With PBEsol ΔSCF on r2SCAN+rVV10 geometries, we obtain for a Cl atom (bonded to Mo; one of 2 alike) of intact adsorbed MoO2Cl2 on a-HfO₂ (6.7 F/nm²) (areal coverage of 0.84 per square nanometer) (remark: its lab check passed, but had no case like this; one small patch, and a learned potential made the glass; the surface is metastable, as it has a lower form; at best metastable, as a reacted form is lower; less sure, as electrons probably drifted into a level that the hole pulls down) an EB(Cl 2p3/2) (adsorbate-free surface E_vac = 0, calibrated to one experimental line) of 205.89 eV.